First-principles data

DFT-r2SCAN predicts that Ge2In3PtPu3 in #189 has an electrons per atom (filled shells, Pu 6d) of 2.3, a band centre from the Fermi level (filled shells, Pu 6d) of -3.16 eV, an electrons per atom (filled shells, Pu 5f) of 5.4, a band centre from the Fermi level (filled shells, Pu 5f) of -1.02 eV, an electrons per atom (filled shells, Pt 5d) of 8.9 and a band centre from the Fermi level (filled shells, Pt 5d) of -3.77 eV.
r2SCAN+rVV10 gives Ag3Bi2CsK2 in #166 an electrons per atom (filled shells, Bi 6s) of 1.8, a band centre from the valence band top (filled shells, Bi 6s) of -10.08 eV, an electrons per atom (filled shells, Bi 6p) of 4.3 and a band centre from the valence band top (filled shells, Bi 6p) of -1.10 eV.
DFT-r2SCAN predicts that EuH3Pd in #221 has an electrons per atom (filled shells, H 1s) of 1.1 and a band centre from the Fermi level (filled shells, H 1s) of -6.05 eV.
r2SCAN+rVV10 gives C12H24Si3 in #43 an electrons per atom (filled shells, Si 3p) of 1.9, an electrons per atom (filled shells, C 2p) of 3.5, a band centre from the valence band top (filled shells, C 2p) of -2.69 eV, an electrons per atom (filled shells, H 1s) of 0.8 and a band centre from the valence band top (filled shells, H 1s) of -5.07 eV.
DFT-r2SCAN gives BiCoZr4 in #11 an electrons per atom (filled shells, Zr 4d) of 3.1, a band centre from the Fermi level (filled shells, Zr 4d) of -1.82 eV, an electrons per atom (filled shells, Co 3d) of 7.8, a band centre from the Fermi level (filled shells, Co 3d) of -2.35 eV, an electrons per atom (filled shells, Bi 6s) of 1.6 and a band centre from the Fermi level (filled shells, Bi 6s) of -11.63 eV.
r2SCAN+U predicts that Cl7Np2Tl in #12 has an electrons per atom (filled shells, Tl 6s) of 2.0, a band centre from the valence band top (filled shells, Tl 6s) of -4.62 eV, an electrons per atom (filled shells, Tl 6p) of 0.5, an electrons per atom (filled shells, Np 6d) of 1.6, an electrons per atom (filled shells, Np 5f) of 4.2 and a band centre from the valence band top (filled shells, Np 5f) of -0.38 eV.
DFT-r2SCAN gives Ni15Si4Zr in #123 an electrons per atom (filled shells, Zr 4d) of 3.3, a band centre from the Fermi level (filled shells, Zr 4d) of -3.35 eV, an electrons per atom (filled shells, Ni 3d) of 8.9, a band centre from the Fermi level (filled shells, Ni 3d) of -2.16 eV, an electrons per atom (filled shells, Si 3p) of 3.0 and a band centre from the Fermi level (filled shells, Si 3p) of -5.11 eV.
DFT-r2SCAN gives Mn2RhS4 in P4122 an electrons per atom (filled shells, Mn 3d) of 5.3, a band centre from the valence band top (filled shells, Mn 3d) of -3.13 eV, an electrons per atom (filled shells, Rh 4d) of 7.8, a band centre from the valence band top (filled shells, Rh 4d) of -2.78 eV, an electrons per atom (filled shells, S 3p) of 4.7 and a band centre from the valence band top (filled shells, S 3p) of -3.62 eV.